DFT results

1. pristine aluminum (111) substrate, Co atom (in C11H10Co2O5; bonded to 4 C, and to 3 Al of the surface) of the adsorbed product of the step CCTBA → CO* + C11H10Co2O5* (CCTBA dissociates at its Co-C bond), coverage 0.91 per nm²: RPBE ΔSCF on r²SCAN+rVV10 geometries (remark: not checked against measurements; the product may have lower forms; less sure for a transition metal in a compound) core-level Co 2p3/2 binding-energy shift (relative to Co bonded to 5 C and Co in gaseous CCTBA, after adding the adsorbate-free surface's work function) -3.04 eV
2. NaCl-type ZnO with 25% Li and 25% In substitution on the cation sublattice, stress-free, one quasi-random Zn24Li12In12O48 cell: HSE06 on r²SCAN+rVV10 geometries (remark: not checked against measurements) valence band offset relative to the wurtzite phase (anion-aligned) -0.34 eV, LUMO level relative to the wurtzite phase's LUMO, aligned at the anions 0.62 eV
3. β-Ga2O3 [C2/m], Be on Ga's site next to In on Ga's site, charge 0, spin 1/2, on the Ga site with 4 O at a mean 1.84 Å and the Ga site with 6 O at a mean 2.00 Å, about C1 symmetry, nucleus: Ga with 6 O at 1.91 to 2.10 Å, 2.1 Å from the atom with the most spin: HSE06 (remark: the isotropic part lacks core polarization) principal value of A(⁶⁹Ga) closest to zero -42.8 MHz, intermediate-magnitude principal value of the ⁶⁹Ga hyperfine tensor -43.4 MHz, gallium-69 hyperfine parameter along the principal axis of strongest coupling -44.7 MHz
4. CSi [P6_3mc, No. 186], interstitial Ni at the C core of the Frank partial of vacancy type, 4H polytype, Burgers vector 1/4[0001], line along ⟨11-20⟩, fault plane (0001), lowest core structure found, one defect per 12.3 Å of line: r2SCAN (remark: not checked against measurements) ε(+1/0) − E_VBM,bulk at the core 1.15 eV, Fermi level above the bulk VBM at which the defect in the bulk changes between charge states +1 and 0 0.23 eV